AgSe2Sn [R-3m, #166]
functional: r²SCAN
interband imaginary permittivity ε″ at 3 eV: 12
interband imaginary permittivity ε″ at 5 eV: 7.5

CuInSe2 [P-4m2, #115]
functional: r²SCAN+rVV10
interband imaginary permittivity ε″ at 0.5 eV: 3.1
interband imaginary permittivity ε″ at 0.75 eV: 2.8
interband imaginary permittivity ε″ at 1 eV: 2.7
interband imaginary permittivity ε″ at 1.25 eV: 3.2
interband imaginary permittivity ε″ at 1.5 eV: 3.8
interband imaginary permittivity ε″ at 2 eV: 5.8

Cr3Ga [Fm-3m]
functional: r²SCAN
interband imaginary permittivity ε″ at 0.5 eV: 26
interband imaginary permittivity ε″ at 0.75 eV: 31
interband imaginary permittivity ε″ at 1 eV: 37
interband imaginary permittivity ε″ at 1.25 eV: 32
interband imaginary permittivity ε″ at 1.5 eV: 23
interband imaginary permittivity ε″ at 2 eV: 16

MgPd8Te2 [C2/m, #12]
functional: r²SCAN
interband imaginary permittivity ε″ at 0.5 eV: 74
interband imaginary permittivity ε″ at 0.75 eV: 51
interband imaginary permittivity ε″ at 1 eV: 37
interband imaginary permittivity ε″ at 1.25 eV: 34
interband imaginary permittivity ε″ at 1.5 eV: 30
interband imaginary permittivity ε″ at 2 eV: 21

CrMgRu2 [P4/mmm, #123]
functional: r²SCAN
interband imaginary permittivity ε″ at 0.5 eV: 57
interband imaginary permittivity ε″ at 0.75 eV: 31
interband imaginary permittivity ε″ at 1 eV: 29
interband imaginary permittivity ε″ at 1.25 eV: 41
interband imaginary permittivity ε″ at 1.5 eV: 49
interband imaginary permittivity ε″ at 2 eV: 37

MgCuGa2 [R3m]
functional: r²SCAN
interband imaginary permittivity ε″ at 3 eV: 15
interband imaginary permittivity ε″ at 5 eV: 4.4

WMnRh2 [P4/mmm]
functional: r²SCAN
interband imaginary permittivity ε″ at 3 eV: 29
interband imaginary permittivity ε″ at 5 eV: 9.1

OSc2Si2Sr2 [I4/mmm, #139]
functional: r²SCAN
interband imaginary permittivity ε″ at 0.5 eV: 14
interband imaginary permittivity ε″ at 0.75 eV: 16
interband imaginary permittivity ε″ at 1 eV: 13
interband imaginary permittivity ε″ at 1.25 eV: 12
interband imaginary permittivity ε″ at 1.5 eV: 13
interband imaginary permittivity ε″ at 2 eV: 10

Ac3AgHg2 [Cmmm]
functional: r²SCAN
interband imaginary permittivity ε″ at 3 eV: 7.9
interband imaginary permittivity ε″ at 5 eV: 3.3

Ca2In9La [P4/mmm, #123]
functional: r²SCAN
interband imaginary permittivity ε″ at 0.5 eV: 90
interband imaginary permittivity ε″ at 0.75 eV: 62
interband imaginary permittivity ε″ at 1 eV: 57
interband imaginary permittivity ε″ at 1.25 eV: 53
interband imaginary permittivity ε″ at 1.5 eV: 37
interband imaginary permittivity ε″ at 2 eV: 16

Ag4Ca2In3 [P-3m1, #164]
functional: r²SCAN
interband imaginary permittivity ε″ at 0.5 eV: 81
interband imaginary permittivity ε″ at 0.75 eV: 48
interband imaginary permittivity ε″ at 1 eV: 46
interband imaginary permittivity ε″ at 1.25 eV: 39
interband imaginary permittivity ε″ at 1.5 eV: 31
interband imaginary permittivity ε″ at 2 eV: 15

B2Ir2Mg [Fddd, #70]
functional: r²SCAN
interband imaginary permittivity ε″ at 0.5 eV: 76
interband imaginary permittivity ε″ at 0.75 eV: 17
interband imaginary permittivity ε″ at 1 eV: 8.0
interband imaginary permittivity ε″ at 1.25 eV: 8.8
interband imaginary permittivity ε″ at 1.5 eV: 14
interband imaginary permittivity ε″ at 2 eV: 17

Ru2Si [C2/m, #12]
functional: r²SCAN
interband imaginary permittivity ε″ at 3 eV: 27
interband imaginary permittivity ε″ at 5 eV: 8.4

Ir6RhSc [Fm-3m, #225]
functional: r²SCAN
interband imaginary permittivity ε″ at 0.5 eV: 172
interband imaginary permittivity ε″ at 0.75 eV: 113
interband imaginary permittivity ε″ at 1 eV: 60
interband imaginary permittivity ε″ at 1.25 eV: 54
interband imaginary permittivity ε″ at 1.5 eV: 41
interband imaginary permittivity ε″ at 2 eV: 32

CdPd2Pr2 [P4/mbm, #127]
functional: r²SCAN
interband imaginary permittivity ε″ at 3 eV: 13
interband imaginary permittivity ε″ at 5 eV: 6.4

AlMgPt2 [Fm-3m, #225]
functional: r²SCAN
interband imaginary permittivity ε″ at 3 eV: 7.7
interband imaginary permittivity ε″ at 5 eV: 4.5